Calculations on the (100) surface of ε-Cu3Sn (space group Pmmn) (8.5 Å film) with GGA-PBE yield a work function of 4.5 eV.
With AM05, we obtain for a (111) film of cobalt (slab thickness of about 8 Å) a density of states within about 0.2 eV of the Fermi level of 0.790 states/eV per atom, a spin polarisation near the Fermi level of -60.67 % and a largest spin moment on one atom of 1.687 μB.
With GGA-PBE, we obtain for Sn-site Sb (site 1 of 3) in trigonal ordered Si0.5Sn0.5 (space group P3m1, no. 156) (1 of 12 replaced) a substitution energy of 0.6 eV.
With GGA-PBEsol, we obtain for rhombohedral AlScBiLaO6 (space group R3, no. 146) a volume of 12 Å³ per atom.